Q: What does r²SCAN give for ZrSi2 on Si(001), with segregated Ga?
A: The interface energy is 0.92 J/m².

Q: What does r²SCAN give for PdH on Ge(110)?
A: The interface energy is -0.35 J/m².

Q: What does r²SCAN give for CuGa2 on Ge(001)?
A: The interface energy is 0.73 J/m².

Q: What does r²SCAN give for the K/CdS(000-1) interface?
A: The interface energy is -1.93 J/m².

Task: estimate the r²SCAN result for ZrVSi on Ge(001).
Answer: interface energy 0.48 J/m²

Q: What does r²SCAN give for the TiPt$_3$/Ge(110) interface?
A: The interface energy is 0.49 J/m².

Task: estimate the r²SCAN result for the ScRh/InAs(100) interface.
Answer: interface energy 0.25 J/m²

Task: estimate the r²SCAN result for ScSb on Si(110).
Answer: interface energy 1.13 J/m²